DFT results

At the HSE level, an O vacancy with added H near the interface of SiO2 on the polar faces of 4H-SiC (3.1 Å into the amorphous SiO2 from interface 1, the Si face, (0001), of 4H-SiC against SiO2) (remark: one site in one model; its rebonding leaves an atom further out short of a bond; this method missed its lab check) shows a thermodynamic transition level ε(0/-1) relative to the 4H-SiC valence band maximum of 3.12 eV.